- monoclinic HfO2 (P21/c), C-H pair (C_{O}–H_{i}), charge 0, spin 1/2, on the O site with 3 Hf at a mean 2.08 Å, about C1 symmetry, nucleus: Hf with 6 O at 2.03 to 2.27 Å and 1 C at 2.30 Å, 2.3 Å from the atom with the most spin: hybrid DFT (HSE06) (remark: this charge is never the stable one; the isotropic part lacks core polarization) isotropic hyperfine coupling constant of ¹⁷⁷Hf 58.4 MHz, dipolar ¹⁷⁷Hf hyperfine coupling constant T (A∥ = a_iso + 2T) 5.83 MHz